Computed values

Formula	Space group	Case	Theory	Remark	Result
PdAu2Zn2 intermetallic	R-3m	(10-11) slab, t_film = 10.8 Å	HSE06	-	theoretical band gap 0.0 eV
mercury manganese oxide HgMnO3	R-3	V_{Hg}^{0}, 40-atom supercell	PBEsol	doubtful: the moment doesn't fit the electron count, so bands are partly filled on this k-mesh	net magnetic moment of the simulation cell (spin only) 1.549 μ_B; largest local spin magnetic moment μ_spin 2.361 μ_B
Pd2PtGe2	Cmc21	(010) surface, 13.6 Å film	vdW-DF-cx	-	DOS near EF (about ±0.2 eV) 0.259 states/eV per atom
plutonium boride PuB12	Fm-3m	(001) slab, t_film = 7.4 Å	PBEsol+SOC	-	E_vac − EF 5.1 eV
hafnium tin platinum selenide HfSnPtSe6	R3	freestanding sheet, 3L	SOGGA	-	ionization energy 5.7 eV
černýite (Cu2CdSnS4)	-	Ge_{Cd}, 1 out of 4	WC	doubtful: it includes the strain energy of another functional's geometry	substitutional energy 1.5 eV
Ta3In	Pm-3n	-	r2SCAN	-	mass density 14.68 g cm⁻³; avg. NN distance rNN 2.727 Å; unit cell dimension a 5.299 Å; average distance from In to its 12 nearest neighbors 2.962 Å
magnesium zinc oxide MgZnO2	Pmc2_1	N_{O} (next to 3 Mg and 1 Zn), 1 out of 16	HSE06	doubtful: it includes the strain energy of another functional's geometry	substitutional energy 5.8 eV